Simulation summary

Within PBEsol at r2SCAN's lattice, the C-In pair (C_O–In_Hf) in monoclinic hafnium(IV) oxide (charge +3, at a 3-fold site of O, C1 symmetry, local vibrational mode: the 3rd highest of 3) (remark: its lab check passed, but had no case like this; the structure may be metastable in r2SCAN) is found to have a harmonic frequency of 884 cm-1.
the sodium–arsenic neutral-atom pair in isolation (lowest-energy state found, separate α and β spatial orbitals) was studied in scalar-relativistic LDA (remark: unlike r2SCAN's), where its number of excess majority-spin electrons at a distance of 1.6 Å equals 0.00.
Within r²SCAN, He in an interstitial position (Heᵢ) in cubic titanium(III) nitride (Fm3̄m) (He(g) → He at the minimum-energy site, neighbors: 4 N, 4 Ti) (remark: not checked against measurements) is found to have an energy of solution ΔE_sol (ZPE not included) of 5.04 eV and a ZPE-corrected solution energy of 5.19 eV.
Within harmonic transition-state theory on rev-vdW-DF2, cyclo[CH(O)CHCHCHCHCH]* → C₆H₆* + O* on Rh(111) (remark: this method missed its lab check on barriers) is found to have a log10(k1/s⁻¹), forward step, T = 200 °C of 5.9, a log10(k1/s⁻¹), forward step, T = 300 °C of 7.1, a log10(k1/s⁻¹), forward step, T = 400 °C of 8.0 and a log₁₀(k_−1/s⁻¹), reverse step, per site with θ = 1 for each reacting adsorbate, T = 300 °C of -2.0.
The band of the symmetric N-H stretch of NH2 bonded to Si (one mode per cell) at the reacting site before the step N-MoF5* + N2H4 → N-MoF4(NHNH2)* + HF (earlier: MoF6 binds at N-H and loses F as HF; one surface proton had also moved) on NH₂/NH-terminated β-Si₃N₄(0001) (6.0 NH₂ nm⁻², 6.0 NH nm⁻²) (1.5 nm² supercell) was studied in r2SCAN+rVV10 (remark: not checked against measurements), where its out-of-plane IR intensity per cell equals 5.5 km/mol.
SiHOC(CH₃)(CHC(CH₃)(O))* on Ir(111) was studied in rev-vdW-DF2, where its intra-adsorbate Si–H bond length equals 1.49 Å.
The reaction MoO2Cl2 → MoO2Cl* + Cl* (dissociative adsorption) on unfunctionalized a-InGaZnO₄ (1.16 nm² surface cell) was studied in HSE06-D3(BJ)//r2SCAN+rVV10 (remark: one patch of a glass that a learned potential made), where its calculated electronic gap of the thin slab model with its surface states prior to the reaction step equals 2.99 eV, its vacuum-aligned highest occupied eigenvalue of the initial slab equals -8.03 eV, its vacuum-aligned lowest empty level of the slab before the surface reaction equals -5.04 eV, its calculated E_gap (thin slab, incl. surface states, TS) equals 2.76 eV and its calculated post-reaction bandgap of the thin slab with surface states included and the products still adsorbed equals 2.74 eV.
Within r2SCAN + Landauer transport, the Σ35 (513)[11-2] symmetric tilt grain boundary in bcc Mo (remark: this method missed its lab check; may not be converged) is found to have an areal resistance of 0.876 fΩ m², a mean electron reflectivity of 51.2 % and a Landauer conductance divided by cross-sectional area of 0.5844 ×10¹⁵ S/m².
Al-doped polar orthorhombic HfO₂ (Pca2₁) with Al on 6.25% of cation sites and charge-compensating vacancies on 1.56% of O sites (-3% biaxially strained (001) film, disorder represented by a single Hf₃₀Al₂O₆₃ SQS, concerted polarization flip, polar and spacer layers exchanging roles) was studied in r2SCAN+rVV10, where its saddle-point volume per cation site equals 31.48 Å^3 and its calculated bandgap energy (at the transition state) equals 4.4 eV.
Within r2SCAN+rVV10, the ligand transfer F* + AlCl(CH3)2 → CH3* + AlFCl(CH3), which hands CH3 to a top Ga atom (originally bonded to 3 F and 2 O) on fluorinated β-Ga2O3(010), with 11.6 F per nm² (1.37 nm² cell) (remark: the saddle covers only a later part of the step; the saddle may be that of another motion; the surface is metastable, as it has a lower form) is found to have a zero-point vibrational energy correction to the reaction barrier from the path's starting geometry of -0.01 eV and a zero-point vibrational energy correction to the TS energy, with separated reactants as the zero of energy of 0.05 eV.
Within HSE, O in an interstitial position (Oᵢ) in wurtzite cadmium(II) selenide (P6₃mc) (remark: a lower state may be missing; spin-orbit coupling matters here, and is left out; this method missed its lab check) is found to have a transition level ε(+/0) measured from the VBM of 0.27 eV and a transition level ε(+/0) measured down from the CBM of 1.32 eV.
The reaction AsH* → As* + H* (decomposition of an adsorbed fragment; the group's H moves to a surface Si atom that is two bonds from its site) bridging the two atoms of one dimer (Si and Si) on Si(001)-(2×1), bare except at the reaction site (surface cell area 2.36 nm²) was studied in transition-state theory on RPBE//r2SCAN+rVV10 (remark: r2SCAN+rVV10 missed its lab check on barriers; a spin crossing wasn't calculated; the path was followed in a higher electronic state), where its log10(k/s⁻¹) at 400 °C equals 7.6, its log10(k/s⁻¹) at 600 °C equals 8.8, its log10(k/s⁻¹) at 800 °C equals 9.6 and its log10(k/s⁻¹) at 1000 °C equals 10.1.
Within PBEsol ΔSCF on r2SCAN geometries, a Nb dopant on a W site (Nb_W) in 2H-tungsten(IV) sulfide (P6₃/mmc) (2H polytype, at the measured lattice, charge -1, atom: S with 2 W at 2.40 Å and 1 Nb at 2.44 Å, 2.4 Å from the defect) (remark: such values missed their lab check, which had only other elements) is found to have a S 2p core-level shift relative to the perfect crystal of -0.74 eV.
the aqueous cleavage of the Si-N bond of Si(NH2)2F-NHSiH3 (a cluster model of silicon nitride) by acid hydrolysis with H3O⁺ (2 further explicit waters, etchant at 1 mol/L, an alternative to the lowest path found, associative path) was studied in LC-ωPBE-D3(BJ)/SMD//B3LYP-D4 (remark: this method missed its lab check; rough, as a constrained structure stands in for a saddle; ωB97M-V's Si-N barriers are far below those from measured etch rates), where its overall free-energy barrier ΔG‡ (25 °C, largest climb from the reactants or any earlier minimum) equals 60.2 kJ/mol.
Y/Nb co-substituted Pca2₁ ZrO₂ (Y on 3.12% of cation sites, Nb on 3.12% of cation sites) (fully relaxed, one Zr₃₀YNbO₆₄ SQS, uniform shift-across (SA) switching path through Pbcm, O passing through the cation planes) was studied in r2SCAN+rVV10 (remark: this method missed its lab check; real films switch at far lower fields), where its intrinsic coercive field from the maximum slope of the switching path, forward equals 13.7 MV/cm and its homogeneous-switching coercive field from the path's steepest slope, backward equals 13.8 MV/cm.
Heusler Pd2HfAl (Fm-3m) (r2SCAN structure) was studied in PBEsol + Boltzmann transport with a constant mean free path (remark: not checked against measurements; the lattice has imaginary phonons at 295 K in one or more functionals), where its transverse orbital magnetoresistance Δρ/ρ at Bλ = 100 T nm (averaged over three axes) equals 1.3 %, its transverse orbital magnetoresistance Δρ/ρ at Bλ = 1000 T nm (averaged over three axes) equals 42 %, its orbital LMR at B × MFP = 100 T nm (mean of three axes) equals 0.77 % and its orbital LMR at B × MFP = 1000 T nm (mean of three axes) equals 12 %.
an orthorhombic (Pca2_1) ZrO₂(001) ferroelectric capacitor with O-terminated RuO₂(100) electrodes at zero bias (8 cation planes thick, rutile RuO2 strained to fit the film, abrupt single-domain model, polarization counted from cubic fluorite, polarity named as it started) was studied in TASK on r2SCAN+rVV10 geometries (remark: not checked against measurements; the film's middle turned into the tetragonal phase; an electrode reconstructed; sensitive to spin), where its out-of-plane electric field in the film (negative when opposite to the polarization) equals 0.3 MV/cm.
CH₃NH* decomposition to CH₃* + NH* on an Si-terminated IrSi(011) slab with axes labelled so that b < a < c was studied in rev-vdW-DF2 (remark: this method missed its lab check), where its barrier height from the adsorbed reactant to the transition state equals 2.68 eV.
Intact adsorbed MoOCl4 on Ru(0001), with a quarter layer of O in hcp hollows (2×2) (coverage 0.99 per nm²) was studied in r2SCAN on r2SCAN+rVV10 geometries (remark: at best metastable, as a reacted form is lower), where its WF after adsorption equals 6.01 eV.
Within GGA-PBEsol, vacancies created by randomly removing Nb atoms in hexagonal niobium disilicide (P6₂22) (12.2 defects per 100 lattice sites, i.e. 37% of the Nb sublattice) is found to have a Fermi-level DOS per atom of 0.37 states/(eV atom).
gaseous FeI(CO) (name: carbonyliodoiron) was studied in ωB97M-V//ωB97X-D3(BJ) (remark: not checked against measurements; spin-contaminated; probably a little low, as the bonds to iodine come out too short), where its E(neutral) − E(anion) with both at the neutral equilibrium geometry equals 1.27 eV and its anion vertical detachment energy equals 1.70 eV.
Within RPBE on rescaled r2SCAN geometries, a free-standing 0.73 nm diameter [10-10] nanowire of TaN (P-6m2) (20 atoms per repeat, as Ta10N10) (remark: this method missed its lab check on elements' work functions; counted from a Fermi level inside its gap) is found to have a Φ of 3.90 eV.
the gas-phase dissociative ionization e⁻ + TiCpF2 → TiCpF + F⁺ + 2 e⁻ was studied in r2SCAN-D4//ωB97X-D3(BJ) (remark: not checked against measurements), where its thermochemical onset at 0 K equals 23.79 eV.
the gas-phase reaction Hf(NEt2)4 + H2O → Hf(NEt2)3(OH) + HNEt2 was studied in PBE0-D3(BJ) (remark: not checked against measurements; the reactants first form a complex; the barrier from the reactants' complex may be much higher), where its enthalpy of activation, ΔH‡, at T = 298 K for a single step, with separated reactants as the zero of enthalpy equals -26.5 kJ/mol and its entropic term ΔS‡ of the one-step barrier at 298 K and 1 bar, measured from separated reactants equals -165 J/(mol K).
orthorhombic ZrAu₃ (Pmmn) (r2SCAN-relaxed structure, a < c < b) was studied in LAK, where its specific Sharvin conductance, (001) plane equals 0.410 ×10¹⁵ S/m², its specific Sharvin conductance, (100) plane equals 0.481 ×10¹⁵ S/m², its specific Sharvin conductance, (010) plane equals 0.702 ×10¹⁵ S/m², its specific Sharvin conductance, (110) plane equals 0.547 ×10¹⁵ S/m², its specific Sharvin conductance, (101) plane equals 0.474 ×10¹⁵ S/m² and its specific Sharvin conductance, (011) plane equals 0.553 ×10¹⁵ S/m².
(Mg, O)-codoped zb-AlN (Mg on 8.33% of cation sites, O on 8.33% of anion sites) (zero external stress, random alloy modelled by one Al₄₄Mg₄N₄₄O₄ SQS) was studied in r2SCAN+rVV10, where its Bader charge of Al (average) equals 2.49 e, its Bader charge of Mg (average) equals 1.70 e, its Bader charge of N (average) equals -2.49 e and its Bader charge of O (average) equals -1.78 e.
The reaction SiCl3CH3(g) → SiCl2CH3* + Cl* (dissociative adsorption) at two neighbouring atoms of a step's edge (bare Si and bare Si) on otherwise hydrogen-covered (0001̄) face of 4H-SiC with bilayer steps (surface cell area 2.62 nm²) was studied in HSE06-D3(BJ)//r2SCAN+rVV10 (remark: not checked against measurements; a structure isn't fully relaxed; its electronic state is in doubt), where its adsorption energy before reaction, E(adsorbed) − E(separated) equals -0.59 eV and its reaction energy with the separated reactants as the zero of energy, to the product equals -3.29 eV.
Within ωB97M-V without VV10//ωB97X-D3(BJ), gaseous MoH2Cl2 (name: dichlorodihydridomolybdenum) (remark: not checked against measurements) is found to have an α_iso (static, electronic) of 11.0 Å^3.
Within PBE0-D3(BJ)//ωB97X-D3(BJ), the gas-phase protolysis Rh(CH2CHCHCH2)Cp + HCOOH → Rh(CH2CHCHCH2)(HCOO) + CpH (remark: the same calculation in ωB97M-V missed its lab check on transition metals' reaction enthalpies) is found to have a heat of reaction ΔH at 298 K of 105.0 kJ/mol.
the reaction MoOCl* → MoO* + Cl* on Si-terminated hexagonal MoSi2(10-11) was studied in rev-vdW-DF2 (remark: this method missed its lab check), where its barrier height from the adsorbed reactant to the transition state equals 0.93 eV.
the gas-phase dissociative ionization e⁻ + IrH2F2 → IrHF2 + H⁺ + 2 e⁻ was studied in CCSD(T)//ωB97X-D3(BJ) (remark: not checked against measurements), where its thermochemical onset at 0 K equals 16.16 eV.
the vapor-phase abstraction reaction of SiHF₃ with hydrogen atoms producing SiF₃ and H₂ was studied in ωB97X-D3(BJ), where its molar reaction entropy ΔrS at T = 298 K and p = 1 bar equals 21.0 J/(mol K) and its ΣZPE(products) − ΣZPE(reactants) equals 1.3 kJ/mol.